DFT results

compound & space group & case & theory & result \\
\hline
Rb$_3$NbO$_4$ & I$\bar{4}$2m, #121 & under biaxial strain of +4.5% in the (100) plane & SCAN+rVV10 & m$_e$* 0.60 m_0 \\
BaSr$_5$ZrO$_8$ & Immm, #71 & - & HSE & formation energy from the elements -2.98 eV/atom \\